DFT results

Be segregated at the Σ5 (310)[001] symmetric tilt grain boundary in fcc Cu, most stable site, one solute atom per 0.81 nm² by r2SCAN -> nearest Cu neighbour distance from the Be solute 2.18 Å, net Bader charge of the Be solute 1.47 e, volume of the Voronoi polyhedron around the Be solute 9.0 Å^3